DFT results

compound & system & method & length of the H-N bond anchoring it to the surface prior to recoil [Å] & initial Bader charge of the H recoil atom [e] & mean Bader charge on the bonded N neighbors before the kick [e] \\
\hline
β-Si3N4(0001) with 6.0 NH2 and 6.0 NH per nm² & recoil ejection of H from the surface, kick along the outward normal to the H atom, which has 1 H-N bond to the surface and is outermost, 1.50 nm² cell at 0 K & r²SCAN & 1.01 & 0.41 & -1.65 \\